substitutional W on the Sc site at the Al3Sc(111)/Ru(0001) coincidence interface, interfacial solute density of one atom per 0.87 nm², 3:13 surface cells in coincidence at 16.1°, ruthenium layer strained by 2.7% and 2.7%; DFT-r2SCAN (remark: not checked against measurements; an idealized interface, with no sites tried inside the Ru; the conductor would break within itself first); energy to segregate from a substitutional site in bulk Al3Sc to the Ru fracture surface (negative if bound) 1.81 eV